Crystal & Case & Functional & Remark & Result & measured \\
\hline
P4/mmm FePt (100)/I4/mcm W$_2$B (101) stack & - & r2SCAN+rVV10 & - & work of separation 5.74 J/m2; d$_{min}$ (film–substrate) 2.14 angstrom; contact potential 0.29 eV & - \\
Sr$_{0.5}$Pb$_{0.5}$HfO$_3$–BaZr$_{0.25}$Hf$_{0.75}$O$_3$ heterointerface, strained to BaZr$_{0.25}$Hf$_{0.75}$O$_3$ (001) & - & a dielectric-dependent hybrid with spin–orbit coupling & this method failed a lab check: barrier for electrons & barrier height for electrons going from Sr$_{0.5}$Pb$_{0.5}$HfO$_3$ to BaZr$_{0.25}$Hf$_{0.75}$O$_3$ 0.157 eV & - \\
YGa6 on c-BN(001) & - & r2SCAN with HSE06 band edges & this method failed its lab check & E$_c$ − E$_F$ at the interface 2.93 eV; E$_F$ − E$_v$ at the interface 2.85 eV & - \\
C2/m CuAl (001)/Fm$\bar{3}$m MnO (100) stack & - & r2SCAN+rVV10 & this method failed a lab check: work of separation & work of separation 1.43 J/m2 & - \\
P6$_3$/mmc Sc$_2$O$_2$S (0001) with a Cmcm SrSn (010) overlayer & - & r2SCAN+rVV10 with HSE06 band edges & this method failed a lab check: a barrier's change between two metals on one substrate & E$_c$ − E$_F$ at the interface 0.34 eV; E$_F$ − E$_v$ at the interface 2.90 eV & - \\
Fm$\bar{3}$m GeTe (100) grown on Pnnm OsSb$_2$ (101) & - & r2SCAN+rVV10 with HSE06 band edges & - & barrier height for holes going from GeTe to OsSb$_2$ 0.22 eV; barrier height for electrons going from OsSb$_2$ to GeTe -0.38 eV & - \\
Cmcm InPO$_4$ (011) grown on Fm$\bar{3}$m PbTe (100) & - & r2SCAN+rVV10 with HSE06 band edges & - & barrier height for holes going from InPO$_4$ to PbTe -3.13 eV & - \\
P$\bar{1}$ HfZrO$_4$ (101) [baddeleyite (-101)] grown on P4$_2$/n Ag$_4$SiO$_4$ (111) & - & r2SCAN+rVV10 with HSE06 band edges & - & barrier height for holes going from HfZrO$_4$ to Ag$_4$SiO$_4$ -1.87 eV; barrier height for electrons going from Ag$_4$SiO$_4$ to HfZrO$_4$ 1.70 eV & - \\
Pd$_2$Si/GaP (110) stack & - & r2SCAN with HSE06 band edges & this method failed a lab check: a barrier's change between two contacts on one III–V crystal; this method failed a lab check: a barrier's change between two nitrides or other such compounds on Si or Ge & E$_c$ − E$_F$ at the interface 1.29 eV; E$_F$ − E$_v$ at the interface 0.94 eV & - \\
I41/amd Zr9S2(001) on R-3c Al2O3(01-12) & - & r2SCAN+rVV10 & this method failed a lab check: work of separation & work of separation 2.16 J/m2 & - \\
P6/mmm ZrB2(10-11) on P-3m1 Ni2In3(01-11) & - & r2SCAN+rVV10 & - & work of separation 2.45 J/m2; d$_{min}$ (film–substrate) 2.04 angstrom; contact potential -0.10 eV & - \\
crystalline Re$_3$Mo gate on HfO$_2$, with 7 interfacial O atoms per nm² & - & r2SCAN with HSE06 band edges & a learned potential made the glass; doubtful & E$_F$ − E$_v$ at the interface 3.219 eV & - \\
C2/m Ga2O3(100) on F-43m GaAs(110) & - & r2SCAN+rVV10 with dielectric-dependent hybrid r2SCAN band edges & this method missed its lab check & barrier height for holes going from Ga$_2$O$_3$ to GaAs -3.26 eV; barrier height for electrons going from GaAs to Ga$_2$O$_3$ 0.87 eV & the interface of Ga2O3 with GaAs: conduction band offset = 0.9 eV (in size); the interface of GaAs with Ga2O3: valence band offset = 2.6 eV (GaAs's edge is the higher, MBE film, internal photoemission) \\
Sc on AlAs(110) & - & DFT-r2SCAN & - & interface energy E$_{int}$ -1.77 J/m2 & - \\
YRh$_2$/GaN (0001) stack & - & r2SCAN with HSE06 band edges & this method failed its lab check & E$_c$ − E$_F$ at the interface 1.60 eV; E$_F$ − E$_v$ at the interface 1.55 eV & - \\
VRh$_3$/3C-SiC (110) stack & - & DFT-r2SCAN & - & interface energy E$_{int}$ 1.57 J/m2 & - \\
Fm$\bar{3}$m KCl (110) grown on I4/m Ga$_2$Te$_5$ (101) & - & r2SCAN+rVV10 with HSE06 band edges & - & barrier height for holes going from KCl to Ga$_2$Te$_5$ -2.78 eV; barrier height for electrons going from Ga$_2$Te$_5$ to KCl 2.32 eV & - \\
PdGa$_5$/Si (111) stack & - & r2SCAN with HSE06 band edges & this method failed its lab check & E$_c$ − E$_F$ at the interface 0.75 eV; E$_F$ − E$_v$ at the interface 0.37 eV & - \\
C2/m Nb$_6$C$_5$ (11$\bar{1}$)/P3$_1$21 Te (10$\bar{1}$0) stack & - & r2SCAN+rVV10 & - & d$_{min}$ (film–substrate) 2.74 angstrom; interface dipole -0.89 eV & - \\
Se in place of Ge at the interface of GaAs on Ge(001) & 1.55×10¹⁴ per cm² & DFT-HSE06 & - & energy difference ΔE for Ge-site substitution in bulk-like Ge, measured from the main interface site 0.50 eV; E$_{rel}$ (substitutional, Ge atomic layer 2, main interface site = 0) 0.00 eV & - \\
Lu$_{0.7}$Al$_{0.3}$O$_{1.5}$/GaN interface & - & dielectric-dependent PBE0 & a learned potential made the glass & theoretical electronic band gap of the insulating layer 6.137 eV & - \\
ZrSi2 on Si(001), with segregated Ga & - & r2SCAN with HSE06 band edges & this method failed its lab check & E$_c$ − E$_F$ at the interface 0.56 eV; E$_F$ − E$_v$ at the interface 0.56 eV & - \\
monolayer MoSi$_2$N$_4$ stacked on monolayer Mo$_{0.25}$W$_{0.75}$Te$_2$ & - & r2SCAN+rVV10 with HSE06 band edges & - & barrier height for electrons going from Mo$_{0.25}$W$_{0.75}$Te$_2$ to MoSi$_2$N$_4$ -0.043 eV & - \\
crystalline HfZrN2 on amorphous Al2O3 with 2 O/nm² between them & - & DFT-r2SCAN & a learned potential made the glass; this method failed its lab check & effective metal work function 3.752 eV & - \\
P6$_3$mc CdS (11$\bar{2}$0) grown on C2/c Nb$_2$O$_5$ (111) & - & r2SCAN+rVV10 with HSE06 band edges & - & barrier height for holes going from CdS to Nb$_2$O$_5$ 1.34 eV; barrier height for electrons going from Nb$_2$O$_5$ to CdS -0.57 eV & - \\
F$\bar{4}$3m BP (110) with a Fm$\bar{3}$m Cu (110) overlayer & - & r2SCAN+rVV10 with HSE06 band edges & this method failed a lab check: a barrier's change between two metals on one substrate & E$_c$ − E$_F$ at the interface 1.17 eV; E$_F$ − E$_v$ at the interface 0.78 eV & - \\
P2$_1$/c Pb$_2$O$_3$ (10$\bar{1}$) grown on R$\bar{3}$m CuAlO$_2$ (01$\bar{1}$2) & - & r2SCAN+rVV10 with HSE06 band edges & - & barrier height for holes going from Pb$_2$O$_3$ to CuAlO$_2$ -0.71 eV; barrier height for electrons going from CuAlO$_2$ to Pb$_2$O$_3$ -2.22 eV & - \\
Fm$\bar{3}$m TbN (100) with a P6$_3$/mmc C (0001) overlayer & - & r2SCAN+rVV10 with HSE06 band edges & this method failed a lab check: a barrier's change between two metals on one substrate; 4f levels left out & E$_c$ − E$_F$ at the interface 0.46 eV; E$_F$ − E$_v$ at the interface 0.27 eV & - \\
BaSi on Si(110), with segregated W & - & DFT-r2SCAN & - & interface energy E$_{int}$ 0.92 J/m2 & - \\
Pm$\bar{3}$m LuPd (110)/P2$_1$/c As$_2$Se$_3$ (010) stack & - & r2SCAN+rVV10 & this method failed a lab check: work of separation & work of separation 1.87 J/m2 & - \\
Nb$_3$Au/CdS (0001) stack & - & DFT-r2SCAN & - & interface energy E$_{int}$ -0.26 J/m2 & - \\
Sr$_{0.7}$Ti$_{0.3}$O$_{1.3}$/Si interface & - & DFT-r2SCAN & a learned potential made the glass; this method failed its lab check & mass density of the insulator 3.965 g/cm^3; insulator ε$_∞$ 3.248 & - \\